[r2SCAN+rVV10] triclinic Au₃IrOF₄ (space group #2): V/N = 15 Å³/atom
[DFT (r2SCAN)] tetragonal BaC₂ (space group #140): E_form = 0.0 eV/atom [expt.: BaC2 (I4/mmm): formation enthalpy -18 kcal/mol, or -0.26 eV/atom (298 K)]